Computed values

r2SCAN predicts that niobium substituting for aluminum (NbAl) in Al<sub>7</sub>BN<sub>8</sub> (space group Cm, No. 8) (chemically ordered alloy, 4b site, 4 N neighbors, mean bond length 1.90 Å) has a net atomic charge of Nb from Bader analysis, defect charge state +2 of 2.39 e, a net atomic charge of Nb from Bader analysis, defect charge state +1 of 2.07 e and a net atomic charge of Nb from Bader analysis, defect charge state -2 of 0.88 e. r2SCAN gives niobium substituting for zinc (NbZn) in sphalerite (ZnS) a net atomic charge of Nb from Bader analysis, defect charge state +3 of 2.01 e, a net atomic charge of Nb from Bader analysis, defect charge state +2 of 1.84 e, a net atomic charge of Nb from Bader analysis, defect charge state +1 of 1.61 e and a net atomic charge of Nb from Bader analysis, defect charge state 0 of 1.35 e.